Calculated properties

[optB88-vdW//rev-vdW-DF2] Mo(CH2CHCH2)Cp(CO)2 adsorbed on Mo(111) (remark: the same calculation in rev-vdW-DF2 missed its lab check; some starts fell apart, so it may be short-lived): adsorption energy E_ads (negative = bound) = -4.61 eV, formation energy taking Mo(s), CH4(g), H2O(g) and H2(g) as the reference states = 7.61 eV
[optB88-vdW//rev-vdW-DF2] AlCl2I adsorbed on Al/Cu-terminated η2-CuAl(001) (axes b < c < a) (remark: the same calculation in rev-vdW-DF2 missed its lab check): adsorption energy E_ads (negative = bound) = -2.39 eV, formation energy taking Al(s), HCl(g), HI(g) and H2(g) as the reference states = -5.55 eV
[rev-vdW-DF2] N2 on PF3-precovered Rh(111) (3.0 PF3/nm²), surface cell area 1.01 nm² (remark: this method missed its lab check on clean surfaces): adsorption energy E_ads (negative = bound) = -0.66 eV, ΔE_ads relative to the clean surface (positive = weaker adsorption) = -0.03 eV
[r2SCAN+rVV10//rev-vdW-DF2] Si2Cl6/C54-TiSi2(131) (Si/Ti-terminated, axis convention a < b < c) (remark: the same calculation in rev-vdW-DF2 missed its lab check): adsorption energy E_ads (negative = bound) = -1.21 eV, formation energy taking HCl(g), SiH4(g) and H2(g) as reference states = -6.13 eV
[r2SCAN+rVV10//rev-vdW-DF2] N2 adsorbed on Ru(0001) precovered with 0.6 cymene per nm², 1.59 nm² cell, cymene: p-cymene (remark: the same calculation in rev-vdW-DF2 missed its lab check on clean surfaces): adsorption energy E_ads (negative = bound) = -0.84 eV
[rev-vdW-DF2] SiH3N(CH3)2 adsorbed on Ru/Si-terminated CsCl-type RuSi(110) precovered with 3.1 PF3 per nm², surface cell area 0.97 nm² (remark: this method missed its lab check on clean surfaces): adsorption energy E_ads (negative = bound) = -1.55 eV
[optB88-vdW//rev-vdW-DF2] atomic Cl adsorbed on Al/Rh-terminated RhAl(110) precovered with 5.9 Cl per nm², surface cell area 1.01 nm² (remark: the same calculation in rev-vdW-DF2 missed its lab check on clean surfaces): adsorption energy E_ads (negative = bound) = -2.93 eV, ΔE_ads relative to the clean surface (positive = weaker adsorption) = 0.57 eV
[rev-vdW-DF2] NHNH adsorbed on the Ir(100) surface (remark: this method missed its lab check): adsorption energy E_ads (negative = bound) = -3.26 eV, energy of formation from NH3(g) and H2(g) = -0.02 eV
[RPA+rSE@PBEsol//r2SCAN+rVV10] SiMe3(OMe) adsorbed on Si(111), with one H on each top Si atom, molecular adsorption, coverage 0.87 nm⁻² (remark: not checked against measurements): adsorption energy (negative if bound) = -0.30 eV
[HSE06-D3//r2SCAN+rVV10] CoCp(CO)2 adsorbed on bare wurtzite ZnO(10-10), molecular adsorption, coverage 0.75 nm⁻² (remark: not checked against measurements): adsorption energy (negative if bound) = -1.98 eV
[r2SCAN+rVV10] hexafluoroacetylacetone (enol) adsorbed on aminated monoclinic HfO2(001), with 3.8 bridging NH2 and 3.8 bridging OH per nm², molecular adsorption, coverage 0.95 nm⁻² (remark: not checked against measurements; the surface is metastable, as it has a lower form; at best metastable, as a reacted form is lower in r2SCAN+rVV10; a bond of the surface opens): adsorption energy (negative if bound) = -1.15 eV
[HSE06-D3//r2SCAN+rVV10] CH4 adsorbate on hydroxylated monoclinic ZrO2(-111) with surface densities of 2.3 nm⁻² terminal OH, 2.3 nm⁻² bridging OH and 2.3 nm⁻² H2O, molecular adsorption, coverage 0.75 nm⁻² (remark: not checked against measurements): adsorption energy (negative if bound) = -0.26 eV
[RPBE-D3//r2SCAN+rVV10] nitrogen adatom on bare amorphous Al2O3, 0.90/nm² coverage (remark: not checked against measurements; one small patch, and a learned potential made the glass): adsorption energy (negative if bound) = -1.38 eV, adsorption energy using one-half the total energy of free N2 as the zero = 3.68 eV
[r2SCAN+rVV10] SiMe3(NHSiMe3) adsorbed on bare GaN(10-10), molecular adsorption, coverage 0.55 nm⁻² (remark: not checked against measurements; at best metastable, as a reacted form is lower in r2SCAN+rVV10): adsorption energy (negative if bound) = -1.65 eV
[HSE06-D3//r2SCAN+rVV10] Ta(NMe2)5 adsorbed on fluorinated anatase TiO2(101), with 5.2 terminal F and 5.2 bridging F per nm², coverage 0.86 per nm², intact (remark: not checked against measurements; the program warned about an electronic state; the gap nearly closes, so it's sensitive to the cell and method): adsorption energy (negative if bound) = -1.45 eV
[rev-vdW-DF2//r2SCAN+rVV10] B2H6 on Ge(100)-(2×1) where every dimer carries one OH on one atom and one H on the other, the OH always on the same side of the row, molecular adsorption, coverage 0.78 nm⁻² (remark: not checked against measurements): adsorption energy (negative if bound) = -0.31 eV